Crystal	Symmetry	Functional	Mean Hg–neighbor distance (4 nearest neighbors) [Å]
ordered Zn0.8Hg0.2Se0.2Te0.8	#1	DFT-r2SCAN	2.794
ordered Cd0.75Hg0.25S0.5Se0.25Te0.25	#38	DFT-r2SCAN	2.662